With HSE06 on r²SCAN geometries, we obtain for a Ga atom (bonded to 4 O; 3.88 Å from the defect) at an O vacancy holding one H (charge +1; as H on metal; the missing O was bonded to 1 Ga and 3 Zn; nearest metals Ga at 1.8 Å, Zn at 2.1 Å, Zn at 2.3 Å, Zn at 2.8 Å and Zn at 2.9 Å) in a-InGaZnO4 obtained at a quenching rate of 270 K ps⁻¹ (remark: such values missed their lab check; a learned potential made the glass; the sign means little, as η is near 1) a gallium-71 quadrupolar coupling C_Q of 10.6 MHz.